Computed values

orthorhombic Ti2CN in Pmmn by LDA -> volume 9.4 Å³ per atom